Task: estimate the r2SCAN meta-GGA result for monoclinic CaBi2RuO8 [P2/m, #10].
Answer: Pugh's ratio B/G 2.10, longitudinal wave speed cL 5.57 km s⁻¹, transverse sound velocity 3.01 km s⁻¹, average speed of sound 3.36 km s⁻¹, TD 421 K and κ_min 1.1 W/(m·K)

Q: What does r2SCAN meta-GGA give for La3Mg7Ir4 [C2/m] (remark: metallic, and in good metals electrons carry most of the heat)?
A: The Pugh's ratio B/G is 2.53, the longitudinal wave speed cL is 3.94 km s⁻¹, the transverse sound velocity is 2.00 km s⁻¹, the average speed of sound is 2.24 km s⁻¹, the TD is 240 K and the κ_min is 0.57 W/(m·K).

Task: estimate the r2SCAN meta-GGA result for La8RhIr5 [I-4] (remark: metallic, and in good metals electrons carry most of the heat).
Answer: Pugh's ratio B/G 3.71, longitudinal wave speed cL 3.10 km s⁻¹, transverse sound velocity 1.38 km s⁻¹, average speed of sound 1.56 km s⁻¹, TD 157 K and κ_min 0.37 W/(m·K)

Task: estimate the r2SCAN meta-GGA result for orthorhombic La6IrAg5 [Cmmm, #65] (remark: metallic, and in good metals electrons carry most of the heat).
Answer: Pugh's ratio B/G 4.11, longitudinal wave speed cL 3.12 km s⁻¹, transverse sound velocity 1.34 km s⁻¹, average speed of sound 1.51 km s⁻¹, TD 150 K and κ_min 0.36 W/(m·K)

Q: What does r2SCAN meta-GGA give for MgScO(BO3) [Pnma]?
A: The Pugh's ratio B/G is 2.02, the longitudinal wave speed cL is 8.50 km s⁻¹, the transverse sound velocity is 4.64 km s⁻¹, the average speed of sound is 5.17 km s⁻¹, the TD is 710 K and the κ_min is 2.1 W/(m·K).

Task: estimate the r2SCAN meta-GGA result for tetragonal Sr2ScZn3Sn4 [P-4m2, #115] (remark: metallic, and in good metals electrons carry most of the heat).
Answer: Pugh's ratio B/G 2.00, longitudinal wave speed cL 3.86 km s⁻¹, transverse sound velocity 2.12 km s⁻¹, average speed of sound 2.36 km s⁻¹, TD 238 K and κ_min 0.52 W/(m·K)

Task: estimate the r2SCAN meta-GGA result for tetragonal Ti3NiRu2 [P4/mmm, #123] (remark: metallic, and in good metals electrons carry most of the heat).
Answer: Pugh's ratio B/G 2.17, longitudinal wave speed cL 6.46 km s⁻¹, transverse sound velocity 3.45 km s⁻¹, average speed of sound 3.86 km s⁻¹, TD 476 K and κ_min 1.3 W/(m·K)

Q: What does r2SCAN meta-GGA give for NaDyPd6O8 [Pm-3]?
A: The Pugh's ratio B/G is 3.47, the longitudinal wave speed cL is 5.49 km s⁻¹, the transverse sound velocity is 2.50 km s⁻¹, the average speed of sound is 2.82 km s⁻¹, the TD is 368 K and the κ_min is 1.1 W/(m·K).

Task: estimate the r2SCAN meta-GGA result for Np2O5 [C2/c].
Answer: Pugh's ratio B/G 2.27, longitudinal wave speed cL 4.63 km s⁻¹, transverse sound velocity 2.44 km s⁻¹, average speed of sound 2.73 km s⁻¹, TD 321 K and κ_min 0.83 W/(m·K)

Q: What does r2SCAN meta-GGA give for tetragonal La2Cu4Ga3Sn [P-4m2, #115] (remark: metallic, and in good metals electrons carry most of the heat)?
A: The Pugh's ratio B/G is 2.10, the longitudinal wave speed cL is 4.46 km s⁻¹, the transverse sound velocity is 2.40 km s⁻¹, the average speed of sound is 2.68 km s⁻¹, the TD is 299 K and the κ_min is 0.72 W/(m·K).

Q: What does r2SCAN meta-GGA give for CsOH·2H2O [Pca21]?
A: The Pugh's ratio B/G is 2.80, the longitudinal wave speed cL is 3.25 km s⁻¹, the transverse sound velocity is 1.60 km s⁻¹, the average speed of sound is 1.79 km s⁻¹, the TD is 239 K and the κ_min is 0.72 W/(m·K).

Task: estimate the r2SCAN meta-GGA result for Ti3O3N2 [Cm].
Answer: Pugh's ratio B/G 2.19, longitudinal wave speed cL 9.06 km s⁻¹, transverse sound velocity 4.83 km s⁻¹, average speed of sound 5.40 km s⁻¹, TD 714 K and κ_min 2.1 W/(m·K)